Simulation summary

LaFe4P12 (Im-3) (r2SCAN structure) was studied in LAK + Boltzmann transport with a constant mean free path (remark: the same calculation in r2SCAN missed its lab check), where its apparent charge-carrier density from the modulus of the mean Hall constant at 295 K equals 0.716 ×10²² cm⁻³ and its μ_Hall/ℓ (T = 295 K, MFP ℓ in nm) equals 2.38 cm²/Vs.
Within HSE06 + Boltzmann transport with a constant mean free path, BaRh2Ge2 (barium rhodium germanide) (I4/mmm) (r2SCAN-optimized geometry) (remark: the same calculation in r2SCAN missed its lab check; the mean Hall coefficient's sign depends on the scattering that is assumed) is found to have an apparent charge-carrier density from the modulus of the mean Hall constant at 295 K of 2.83 ×10²² cm⁻³ and a μ_Hall/ℓ (T = 295 K, MFP ℓ in nm) of 0.675 cm²/Vs.